Calculated properties

We ran r²SCAN on hexagonal Fe3Nb2Sn (space group P63/mmc) and found that its shortest Fe–Fe distance is 2.35 angstrom, its closest Fe–Sn contact distance is 2.61 angstrom and its closest Nb–Sn contact distance is 2.93 angstrom. When ScPt9Ga2 (space group P4/mmm) is calculated with r²SCAN, the closest Pt–Ga contact distance is 2.75 angstrom, the shortest Pt–Pt distance is 2.76 angstrom and the closest Sc–Pt contact distance is 2.78 angstrom. When Ni12Pt2Si7 (space group P-6) is calculated with r²SCAN, the closest Ni–Si contact distance is 2.24 angstrom and the closest Pt–Si contact distance is 2.64 angstrom. We ran r2SCAN+rVV10 on Cs4As3 (space group Cmcm) and found that its shortest As–As distance is 2.41 angstrom and its closest Cs–As contact distance is 3.68 angstrom. When NpICl3 (space group P21/m) is calculated with r2SCAN+rVV10, the closest Np–Cl contact distance is 2.49 angstrom and the closest Np–I contact distance is 2.90 angstrom. When cubic BMn2Pd6 (space group Fm-3m) is calculated with r²SCAN, the closest Pd–B contact distance is 2.05 angstrom and the closest Mn–Pd contact distance is 2.83 angstrom. When tetragonal ClSbSr2 (space group I41/amd) is calculated with r2SCAN+rVV10, the closest Sr–Sb contact distance is 3.22 angstrom and the closest Sr–Cl contact distance is 3.23 angstrom. We ran r²SCAN on tetragonal HfIn2Ti (space group P4/mmm) and found that its closest Ti–In contact distance is 3.02 angstrom and its shortest Hf–Hf distance is 3.05 angstrom. We ran r²SCAN on tetragonal AmLi3O4 (space group I4/mmm) and found that its closest Am–O contact distance is 1.98 angstrom and its closest Li–O contact distance is 2.09 angstrom. We ran r²SCAN on VAlGe (space group P3212) and found that its closest V–Ge contact distance is 2.59 angstrom and its closest Al–Ge contact distance is 2.61 angstrom. When tetragonal As2CaF12 (space group I-42d) is calculated with r²SCAN, the closest As–F contact distance is 1.69 angstrom and the closest Ca–F contact distance is 2.30 angstrom. We ran r²SCAN on rhombohedral GeH6K2O6 (space group R-3) and found that its closest O–H contact distance is 0.97 angstrom, its closest Ge–O contact distance is 1.91 angstrom and its closest K–O contact distance is 2.73 angstrom. When rhombohedral BiO8Sr2Tl3 (space group R3m) is calculated with r²SCAN, the closest Bi–O contact distance is 2.14 angstrom, the closest Tl–O contact distance is 2.24 angstrom and the closest Sr–O contact distance is 2.35 angstrom. We ran r²SCAN on orthorhombic N4PtZr6 (space group Cmcm) and found that its closest Zr–N contact distance is 2.21 angstrom and its closest Pt–Zr contact distance is 2.68 angstrom. We ran r2SCAN+U on orthorhombic NiO5Te2 (space group Pnma) and found that its closest Te–O contact distance is 1.88 angstrom and its closest Ni–O contact distance is 2.03 angstrom. We ran r²SCAN on orthorhombic CCuK5O5 (space group Aem2) and found that its closest C–O contact distance is 1.29 angstrom, its closest Cu–O contact distance is 1.78 angstrom and its closest K–O contact distance is 2.54 angstrom. When Pt3Ge4 (space group C2/m) is calculated with r²SCAN, the closest Pt–Ge contact distance is 2.45 angstrom. When monoclinic LaS4Sr2Tl (space group P2/m) is calculated with r2SCAN+rVV10, the closest La–S contact distance is 2.89 angstrom, the closest Sr–S contact distance is 2.93 angstrom and the closest Tl–S contact distance is 3.08 angstrom. When monoclinic Au6Pd2Ti (space group C2/m) is calculated with r²SCAN, the closest Ti–Pd contact distance is 2.77 angstrom, the closest Pd–Au contact distance is 2.79 angstrom, the closest Ti–Au contact distance is 2.79 angstrom and the shortest Au–Au distance is 2.82 angstrom. When Li3Ni3IO8 (space group R-3m) is calculated with r2SCAN+U, the closest I–O contact distance is 1.89 angstrom, the closest Ni–O contact distance is 2.03 angstrom and the closest Li–O contact distance is 2.12 angstrom. When tetragonal PSe4Y5 (space group I4/mmm) is calculated with r²SCAN, the closest Y–P contact distance is 2.71 angstrom and the closest Y–Se contact distance is 2.87 angstrom. When RbLaUS4 (space group Imma) is calculated with r2SCAN+rVV10, the closest U–S contact distance is 2.70 angstrom, the closest La–S contact distance is 2.90 angstrom and the closest Rb–S contact distance is 3.08 angstrom. We ran r2SCAN+rVV10 on BaLaAgS3 (space group Pnma) and found that its closest Ag–S contact distance is 2.49 angstrom, its closest La–S contact distance is 2.93 angstrom and its closest Ba–S contact distance is 3.12 angstrom. We ran r²SCAN on hexagonal La2NiPdSb2 (space group P-6m2) and found that its closest Ni–Sb contact distance is 2.62 angstrom, its closest Pd–Sb contact distance is 2.62 angstrom and its closest La–Ni contact distance is 3.34 angstrom. When trigonal Cl6PuRb (space group P-31c) is calculated with r2SCAN+rVV10, the closest Pu–Cl contact distance is 2.51 angstrom and the closest Rb–Cl contact distance is 3.31 angstrom. We ran r²SCAN on monoclinic Ca2O7Ta2 (space group P21) and found that its closest Ta–O contact distance is 1.82 angstrom and its closest Ca–O contact distance is 2.29 angstrom. When hexagonal As3GeRh6Sr (space group P-6m2) is calculated with r²SCAN, the closest Rh–As contact distance is 2.47 angstrom, the closest Rh–Ge contact distance is 2.52 angstrom and the closest Sr–As contact distance is 3.07 angstrom. When orthorhombic GdHgKS3 (space group Cmcm) is calculated with r2SCAN+rVV10, the closest Hg–S contact distance is 2.46 angstrom, the closest Gd–S contact distance is 2.80 angstrom and the closest K–S contact distance is 3.18 angstrom. When tetragonal In3Pd2Rh (space group P4/mmm) is calculated with r²SCAN, the closest Rh–In contact distance is 2.79 angstrom and the closest Pd–In contact distance is 2.82 angstrom. When monoclinic FeInLa (space group C2/m) is calculated with r²SCAN, the shortest Fe–Fe distance is 2.50 angstrom, the closest Fe–In contact distance is 2.70 angstrom and the closest La–Fe contact distance is 2.80 angstrom. We ran r2SCAN+U on monoclinic MgMnO6V2 (space group Cm) and found that its closest V–O contact distance is 1.72 angstrom, its closest Mg–O contact distance is 1.96 angstrom and its closest Mn–O contact distance is 1.99 angstrom. We ran r²SCAN on rhombohedral Ag2F6KRh (space group R-3) and found that its closest Rh–F contact distance is 1.99 angstrom, its closest Ag–F contact distance is 2.34 angstrom and its closest K–F contact distance is 2.58 angstrom.